First-principles data

RPBE gives ordered Ga-for-Ru substitution (1 per 16 Ru sites) in ruthenium (P6₃/mmc) (neutral Ru15Ga cell of symmetry P-6m2) an average lattice parameter a referred to the host unit cell of 2.739 Å and an average lattice parameter c referred to the host unit cell of 4.324 Å.